DFT results

HfZrO₄ (Pc, no. 7), vacancy–H defect pair (V_O–Hᵢ), on the O site with 2 Hf + 2 Zr neighbours at a mean 2.19 Å, net spin 1 μB at charge 0 and 0 μB at charge -1, in a metastable form at charge 0 | DFT (r2SCAN) (remark: one charge is never the lowest (negative U); the host also self-traps holes; such energies were too low in their lab check) | vertical emission energy if radiative (hole capture at charge -1): 3.01 eV
reaction dmap* → CH3N(CH3)CH2C(CH3)O* + H* on Ni-terminated δ-Ni2Si(100) (axes b < a < c) precovered with 15.3 Si per nm², 1.05 nm² cell, dmap: 1-dimethylamino-2-propoxide | harmonic transition-state theory on r²SCAN+rVV10//rev-vdW-DF2 (remark: the same calculation in rev-vdW-DF2 missed its lab check on clean surfaces' barriers; the surface itself rearranges; a structure isn't fully relaxed) | log10 of the backward rate constant in s⁻¹ (300 °C, per site at unit coverages): 0.2
silicon-rich a-SiN:H ([H] = 13 at.%, cell composition Si₅₂N₅₆H₁₆), reaction Si-H + HBr → Si-Br + H2 of one molecule with one Si-H bond, at one 1.49 Å bond picked as typical, with the attacked Si bonded to 2 H and 2 N, and the leaving H to 1 Si, with the molecule beside it, before it reacts | r²SCAN+rVV10 (remark: the glass is a bond-switching model) | Bader charge of the attacked Si: 2.89 e | Bader charge of the leaving H: -0.68 e | Bader charge of the molecule's Br: -0.26 e | Bader charge of the transferred H: 0.20 e
near-interface Si vacancy, SiO₂ on the polar faces of 4H SiC, model no. 4, 6.4 Å into the 4H-SiC from interface 2, the C face, (000-1), of 4H-SiC against SiO2, at a site bonded to 4 C | DFT (r2SCAN) (remark: one site in one model; the defect moves or rebonds away from this site; a broken-symmetry spin state; the same calculation in HSE06 missed its lab check) | effective correlation energy U (charge +1): 0.73 eV | effective correlation energy U (charge 0): -0.36 eV | effective correlation energy U (charge -1): 0.83 eV